Calculated properties

Rb2NaTiCl6 in Immm by r2SCAN+U+rVV10 → minimum Ti–Cl interatomic distance 2.42 angstrom, minimum Na–Cl interatomic distance 2.67 angstrom, minimum Rb–Cl interatomic distance 3.58 angstrom
Rh2CrIn in Fm-3m, cubic by r²SCAN → minimum Rh–Cr interatomic distance 2.70 angstrom, minimum Rh–In interatomic distance 2.70 angstrom